DFT results

When V2CuS4 (Imm2) (at 20 GPa) is calculated with r2SCAN+D3(BJ)-ATM, the calculated band gap is 0.00 eV. In the lab, V2CuS4 (spinel, Fd-3m) at ambient pressure shows a band gap of 0 eV (a metal, no gap).

When Mg4Zn3CdIn4 (P-43m) is calculated with optB88-vdW, the D(E) averaged from about 0.4 eV below to about 0.4 eV above EF is 0.356 states/eV per atom.

We ran HISS on NaIrS2 (P-3m1) and found that its elastic stiffness coefficient c13 is 40.14 GPa, its elastic stiffness coefficient c33 is 107.7 GPa, its elastic stiffness coefficient c44 is 29.91 GPa, its νH is 0.267, its longitudinal sound velocity vl (polycrystalline) is 4.743 km s⁻¹ and its transverse acoustic velocity vT in polycrystalline form is 2.673 km s⁻¹.

We ran N12 on RbLuO2 (R-3m) and found that its formation energy per atom is -2.37 eV atom⁻¹.

We ran HLE17 on Al2S2Se (C2/m) and found that its direction-averaged hole mass mh (harmonic mean) is 0.779 m₀.

We ran r2SCAN on SnZnAgTi (P4mm) and found that its mean atomic volume is 17.9 Å³ per atom.

When Mn3Mg3Se4Te2 (P3m1) is calculated with HLE17 (remark: not the ground state), the net magnetic moment μ is 1.25 μB/atom.

We ran HSE06 on Zn3CdSe2Te2 (Cm) and found that its calculated band gap is 1.51 eV.

When Ni2LaP2 (I4/mmm) (under 6 GPa pressure) is calculated with r2SCAN, the D(E) averaged from about 0.2 eV below to about 0.2 eV above EF is 0.351 states/eV per atom.

We ran r2SCAN on Mo2WTaC4 (P2/m) and found that its mean atomic volume is 10.6 Å³ per atom.

We ran r2SCAN on RhMo (Cmmm) and found that its formation energy per atom is -0.19 eV atom⁻¹.

We ran evGW0@r2SCAN on Cd5HgS3Se3 (P3m1) and found that its calculated min. direct gap is 1.225 eV.

When ordered Hf0.5Ti0.5B2 (P6/mmm) is calculated with PBEsol, the D(E) averaged from about 0.2 eV below to about 0.2 eV above EF is 0.134 states/eV per atom, the isotropically averaged Drude plasma energy is 4.087 eV, the intraband plasma frequency ωp (E ∥ ab) is 4.310 eV, the c-axis Drude plasma frequency is 3.599 eV, the direction-averaged resistivity scaling figure of merit (ρ0λ) is 21.95 10⁻¹⁶ Ω m² and the in-plane ρλ product is 19.19 10⁻¹⁶ Ω m².

We ran PBEsol+SOC on Mn2FeCoAl8 (I4/mmm) and found that its D(E) averaged from about 0.4 eV below to about 0.4 eV above EF is 0.547 states/eV per atom, its highest spin moment of any atom is 0.991 μB, its maximum magnitude of the site-projected orbital moment is 0.021 μB and its formation energy referenced to the P4/mmm phases of MnFeAl4 and MnCoAl4 is 5.690 meV/atom.

We ran PBEsol on ZrHf3CN2 (I4mm) and found that its electrical resistivity at 300 K is 31.9 μΩ·cm.

When PdV2 (Fd-3m) is calculated with MEAM (force field) (remark: without LO-TO splitting), the maximum zone-center phonon frequency (no LO-TO splitting) is 321 cm^-1.

We ran PBEsol on ZnPdZrHf (P4mm) and found that its mean atomic volume is 17.8 Å³ per atom.

When SrIn2 (I41/amd) is calculated with r2SCAN, the D(E) averaged from about 0.2 eV below to about 0.2 eV above EF is 0.540 states/eV per atom, the isotropically averaged Drude plasma energy is 3.872 eV, the intraband plasma frequency ωp (E ∥ ab) is 4.214 eV, the c-axis Drude plasma frequency is 3.073 eV, the direction-averaged resistivity scaling figure of merit (ρ0λ) is 19.42 10⁻¹⁶ Ω m² and the in-plane ρλ product is 16.39 10⁻¹⁶ Ω m².

We ran r2SCAN on FeGa2 (Fddd) and found that its CBM effective mass is 4.70 m₀.

We ran PET-OMat-S (machine-learned potential) on TlCu2InCl6 (R-3) and found that its lowest ω_opt(Γ) (< 0 if imaginary) is 28.24 cm^-1.

We ran HSE06 on TiYSe (P4/nmm) and found that its mean atomic volume is 22.5 Å³ per atom.

When Zn2CdS3 (P63mc) is calculated with HSE06, the calculated min. direct gap is 2.644 eV.

When TaHf3N3 (R3m) is calculated with SevenNet-0 (machine-learned potential) (remark: without LO-TO splitting), the maximum zone-center phonon frequency (no LO-TO splitting) is 501 cm^-1.

When TiZnAgCuS4 (I-4) is calculated with PBEsol, the Debye temperature from elastic constants is 241.2 K.